First-principles data

| Crystal | System | Method | Remark | Minimum segregation energy over all sites, relative to a substitutional site in bulk MoSi₂ (negative if bound) [eV] |
|---|---|---|---|---|
| As on the Si site at the coincidence interface between tetragonal MoSi₂(110) and Ta-terminated TaN(0001) in the WC structure | 1 solute per 0.71 nm², 4:9 surface unit cell match, twist angle 0.1°, TaN strain 2.8% and 2.5% | PBEsol | not checked against measurements; an idealized interface, with no sites tried inside the TaN | -0.18 |